Computed values

1. hexagonal ZrNi2Sn [P63/mmc]: DFT (PBEsol) ΔH_f -0.58 eV/atom
2. monoclinic BaSr4N2Te2 [C2/m]: r2SCAN+D3(BJ) ΔH_f -1.25 eV/atom
3. cubic LiScAuGa [F-43m]: AM05 ΔH_f -0.66 eV/atom
4. Ga3P2As [I-4m2]: SCAN+rVV10 ΔH_f -0.41 eV/atom
5. monoclinic ordered MoSe0.5Te1.5 [Pm]: HSE06+D3(BJ) ΔH_f -0.40 eV/atom
6. tetragonal Mg4ScAg [P4/mmm]: HSE06 hybrid DFT (remark: doubtful: it includes the strain energy of another functional's geometry) ΔH_f -0.09 eV/atom
7. rhombohedral Co3PdSi4 [R3]: DFT (PBEsol) ΔH_f -0.61 eV/atom
8. tetragonal Ta2Ni4Al5Ge [I4/mmm]: r2SCAN meta-GGA ΔH_f -0.45 eV/atom
9. cubic ScMnNi4 [F-43m]: AM05 (remark: doubtful: it includes the strain energy of another functional's geometry) ΔH_f -0.28 eV/atom
10. tetragonal Au3BiS4 [I-42m]: mBEEF (remark: doubtful: it includes the strain energy of another functional's geometry) ΔH_f 0.09 eV/atom
11. tetragonal cuprous aluminum chloride (CuAlCl4) [I-4]: vdW-DF3-opt2 ΔH_f -1.33 eV/atom
12. Ga5N2PAs2 [R3m]: r2SCAN meta-GGA ΔH_f -0.23 eV/atom